Calculated properties

1. (101)-oriented alpha-cristobalite SiO2 with 4.9 Q3 Si-OH surface sites per nm², band of the O-H stretch of OH bonded to Hf (the highest in wavenumber of 3 such; one mode per cell) at the reacting site before the step Hf-O-H* + SiMe3(NMe2) → Hf-O-SiMe3* + HNMe2 (earlier: HfCl4 binds at O-H and loses Cl as HCl, then H2O replaces the grafted group's Cl with OH, releasing HCl (three times)), 1.6 nm² surface cell: r2SCAN+rVV10 mean length of the stretching bonds 0.954 Å, Cartesian force constant between the bond's two atoms (along the bond) 53.3 eV/Å²